| Compound | Symmetry | Theory | Result |
|---|---|---|---|
| MgMn(CO3)2 | R-3 | HSE06 | ion-clamped dielectric constant 2.83; refractive index n 1.68; n_max − n_min 0.193; sub-bandgap reflectance 0.065; electronic dipole polarizability 8.86 Å³ per formula unit |
| tetragonal Ba1 O5 Pd1 Tb2 | P4/mbm | r2SCAN | highest polar longitudinal optical phonon frequency 707 cm-1 |